Calculated properties

2H-TaSe2 in P63/mmc, -0.8% uniaxial strain along [1-100]
functional: HSE06+D3(BJ)
DOS near EF (about ±0.2 eV): 0.644 states/eV per atom
energy difference ΔE with respect to the unstrained lattice: 0.624 meV/atom
uniaxial stress (tension positive): -1.251 GPa

Rb2MnI4 in I4/mmm, -0.75% biaxial strain in the (001) plane
functional: M06-SX
calculated band gap Eg: 4.0 eV